DFT results

PBE gives BCs₃O₃ (P6₃/mmc) a volume of 25.2 Å³ per atom.

r²SCAN gives Na₃O₇Os₂ (I4/mmm) a volume of 12.0 Å³ per atom.

r2SCAN+rVV10 predicts that Cl₆WXe₂ (Fm3̄m) has an energy of formation of -0.88 eV per atom.

HSE06 gives Tl2Pb3Se4 (P-3m1) a calculated least direct gap of 0.55 eV.

r2SCAN+U predicts that LiNiO₄V (Imma) has a largest atomic moment of 1.68 μB, a magnetisation of 0.00 T and a lead of parallel spins over the best other order of -2 meV per magnetic atom.

r2SCAN+rVV10 predicts that Cs₂F₆GeXe (I4/mmm) has a density of 4.46 g/cm³, an energy above competing phases of 36 meV/atom and a cohesive energy of 3.83 eV/atom.

r2SCAN+U predicts that Ca2FeO4 (C2/m) has a largest atomic moment of 3.26 μB, a magnetisation of 0.00 T and a lead of parallel spins over the best other order of -67 meV per magnetic atom.

r²SCAN gives rock-salt IRb (Fm3̄m) a net moment of 0.00 μB per atom.

r2SCAN+U gives CaF₆Rb₂V (Fm3̄m) an energy of formation of -3.41 eV per atom.

PBE predicts that Li5Lu2B2 (P-6m2) has a density of 3.95 g/cm³, an energy above competing phases of 44 meV/atom, a cohesive energy of 3.39 eV/atom and a states at Fermi level of 0.54 per eV per atom.

r2SCAN+rVV10 predicts that Li2GeC3Br4 (P3m1) has an energy of formation of -0.81 eV per atom.

r2SCAN+rVV10 predicts that CsTaSe5 (C2) has a density of 5.25 g/cm³, an energy above competing phases of 58 meV/atom and a cohesive energy of 4.02 eV/atom.

r²SCAN predicts that Li2FePdO4 (I-4m2) has a largest atomic moment of 3.82 μB, a magnetisation of 0.00 T, a size of the spin polarisation at Fermi level of 0.0 % and a lead of parallel spins over the best other order of -188 meV per magnetic atom.

PBEsol+DMFT at 600 K, paramagnetic predicts that GaMg₂Ni₃O₈ (R3m) (double counting: following, kelvin: 600) has a paramagnet's gap by DMFT of 0.0 eV, a mass enhancement by DMFT of 4.0, an electronic heat capacity coefficient γ by DMFT, per formula unit of 82.7 mJ/(mol K²), a paramagnet's largest lasting local moment along one axis by DMFT of 1.0 μB and a largest instantaneous local moment along one axis by DMFT of 1.37 μB.

PBE gives CrSiTi (P4/nmm) an energy of formation of -0.53 eV per atom.

HSE06 gives F₈HfPb₂ (Pnma) a volume of 14.7 Å³ per atom.